Computed values

Ba3Mg3Ag2 [No. 62] was studied in r2SCAN, where its saturation magnetization equals 0.035 T and its spin polarization ratio at the Fermi level equals 8 %.
InPuSnCl6 [No. 102] was studied in r2SCAN+U, where its energy above the convex hull equals 82 meV/atom and its calculated density equals 3.77 g cm⁻³.
V5Mn4Fe [No. 123] was studied in r2SCAN, where its elastic tensor component C11 equals 198 GPa, its elastic tensor component C12 equals 40.9 GPa, its elastic tensor component C13 equals 45.3 GPa, its elastic tensor component C33 equals 208 GPa, its elastic tensor component C44 equals 86.6 GPa and its elastic tensor component C66 equals 85.3 GPa.
Within HSE06, Ba2LaS3 [C2/m] is found to have a theoretical E_gap of 0.0 eV.